Calculated properties

Compound, Case, Functional, Remark, "Core-level Ru 3d5/2 binding energy (from the Fermi level, calibrated to one measured line) [eV]", Core-level Ru 3d5/2 binding-energy shift (relative to the substrate's own line) [eV]
"Ru(0001), with a quarter layer of O in hcp hollows (2×2)", "surface Ru atom (bonded to 9 Ru, and to O of the adsorbate; 1.2 Å below the adsorbate-free surface's top heavy atom) beside the adsorbed product of the step MoO2Cl2 → MoO2Cl* + Cl*, coverage 0.99 per nm²", PBEsol ΔSCF on r2SCAN+rVV10 geometries, "its lab check passed, but had no case like this; the product may have lower forms", 279.96, -0.03